{"formula": "HfZr₂", "sg": "P-62m", "case": "substitutional Ta on the Zr site (next to 6 Hf and 6 Zr), x_Ta = 6.25%", "xc": "PBEsol", "mean density of states in a window of roughly ±0.4 eV centred on E_F [states/eV per atom]": 1.171}
{"formula": "ZrCoSi", "sg": "Pnma", "case": "substitutional Ti on the Zr site, on 1 of 8 sublattice sites", "xc": "PBEsol", "mean density of states in a window of roughly ±0.4 eV centred on E_F [states/eV per atom]": 0.717}
{"formula": "ZrAuGe₂", "sg": "C2/m", "case": "substitutional Cd on the Au site, on 1 of 8 sublattice sites", "xc": "HSE06", "mean density of states in a window of roughly ±0.4 eV centred on E_F [states/eV per atom]": 0.352}
{"formula": "Co₃Ni₄", "sg": "I4/mmm", "case": "substitutional Ag on the Ni site (site 2 of 2), x_Ag = 25%", "xc": "LDA", "mean density of states in a window of roughly ±0.4 eV centred on E_F [states/eV per atom]": 1.254, "degree of spin polarisation around E_F [%]": -59.95, "cell spin magnetic moment [μ_B]": 6.49, "largest atomic spin magnetic moment [μ_B]": 1.646}
{"formula": "Ti₈Al₃", "sg": "C2/m", "case": "neutral Ti vacancy (site 1 of 4), 33 atoms per supercell", "xc": "TM", "mean density of states in a window of roughly ±0.4 eV centred on E_F [states/eV per atom]": 1.091}
{"formula": "MgCu₂O₄", "sg": "Imma", "xc": "r2SCAN+rVV10", "remark": "doubtful", "mean density of states in a window of roughly ±0.4 eV centred on E_F [states/eV per atom]": 0.462, "largest atomic spin magnetic moment [μ_B]": 0.677}
{"formula": "TiRh₃In₂", "sg": "P4/mmm", "xc": "LDA", "mean density of states in a window of roughly ±0.4 eV centred on E_F [states/eV per atom]": 0.596}
{"formula": "HfV₂Ta₆C₆", "sg": "Immm", "xc": "PBEsol", "mean density of states in a window of roughly ±0.4 eV centred on E_F [states/eV per atom]": 0.469, "mixing enthalpy with respect to Immm HfTa₂C₂ and Immm VTa₂C₂ [meV per atom]": 37.62}
{"formula": "TiPtSe₃Te", "sg": "P3m1", "case": "neutral Se vacancy (site 1 of 3), 24 atoms per supercell", "xc": "MS-B86bl", "remark": "doubtful: the average over energy may be far from the value at the Fermi level itself, and can even change the other way", "mean density of states in a window of roughly ±0.4 eV centred on E_F [states/eV per atom]": 0.480}
{"formula": "ScHf₃Al₈", "sg": "P3m1", "case": "neutral Hf vacancy (next to 12 Al, 1 Hf and 3 Sc), 36 atoms per supercell", "xc": "LDA", "mean density of states in a window of roughly ±0.4 eV centred on E_F [states/eV per atom]": 0.417}
{"formula": "Hf₃Co₃Ga", "sg": "Cmcm", "case": "neutral antisite Hf on the Ga sublattice, 42 atoms per supercell", "xc": "HISS", "mean density of states in a window of roughly ±0.4 eV centred on E_F [states/eV per atom]": 0.482}
{"formula": "GeCr₂VSe₆", "sg": "R3", "case": "substitutional Al on the Ge site, on 1 of 4 sublattice sites", "xc": "PBEsol", "mean density of states in a window of roughly ±0.4 eV centred on E_F [states/eV per atom]": 0.430, "degree of spin polarisation around E_F [%]": 68.93, "cell spin magnetic moment [μ_B]": 29.14, "largest atomic spin magnetic moment [μ_B]": 2.828}
{"formula": "CaYPd₆", "sg": "P-6m2", "case": "neutral antisite Ca on the Pd sublattice (site 2 of 2), 24 atoms per supercell", "xc": "HISS", "mean density of states in a window of roughly ±0.4 eV centred on E_F [states/eV per atom]": 0.215}
{"formula": "MoN", "sg": "P63/mmc", "case": "O substituting for N, 6.25% O", "xc": "MS2", "mean density of states in a window of roughly ±0.4 eV centred on E_F [states/eV per atom]": 0.435}
{"formula": "TaReS₄", "sg": "P-1", "xc": "r2SCAN+D3(BJ)", "mean density of states in a window of roughly ±0.4 eV centred on E_F [states/eV per atom]": 0.285}
{"formula": "Sn3Si5Ge8", "sg": "R3m", "xc": "HSE06", "mean density of states in a window of roughly ±0.4 eV centred on E_F [states/eV per atom]": 0.022}
{"formula": "HfZrTi₃N₅", "sg": "I4mm", "case": "neutral Ti vacancy (site 1 of 3), 50 atoms per supercell", "xc": "HSE06", "mean density of states in a window of roughly ±0.4 eV centred on E_F [states/eV per atom]": 0.287}
{"formula": "NbWTe₄", "sg": "P-3m1", "xc": "HSE06", "remark": "doubtful: a reported test of magnetic order or of stability may not show what is said of it", "mean density of states in a window of roughly ±0.4 eV centred on E_F [states/eV per atom]": 0.374}
{"formula": "Ca₄Pd₂Au", "sg": "R-3m", "case": "neutral Pd vacancy, 28 atoms per supercell", "xc": "PBEsol", "mean density of states in a window of roughly ±0.4 eV centred on E_F [states/eV per atom]": 0.554}
{"formula": "HfZnAl₂", "sg": "P4/mmm", "case": "substitutional Cd on the Zn site, on 1 of 8 sublattice sites", "xc": "WC", "mean density of states in a window of roughly ±0.4 eV centred on E_F [states/eV per atom]": 0.264}
{"formula": "Sc₂InSe", "sg": "R-3m", "case": "substitutional Sn on the In site, on 1 of 7 sublattice sites", "xc": "HSE06", "mean density of states in a window of roughly ±0.4 eV centred on E_F [states/eV per atom]": 0.373}
{"formula": "CaCoGa4", "sg": "P21/m", "case": "Ni substituting for Co, 1 in 4", "xc": "r2SCAN", "mean density of states in a window of roughly ±0.4 eV centred on E_F [states/eV per atom]": 0.429}
{"formula": "Mg14YSn", "sg": "P-6m2", "xc": "revTPSS", "mean density of states in a window of roughly ±0.4 eV centred on E_F [states/eV per atom]": 0.518}
{"formula": "Ca3Ti5SbO12", "sg": "Cm", "case": "close pair", "xc": "r2SCAN+D3(BJ)-ATM", "mean density of states in a window of roughly ±0.4 eV centred on E_F [states/eV per atom]": 0.292}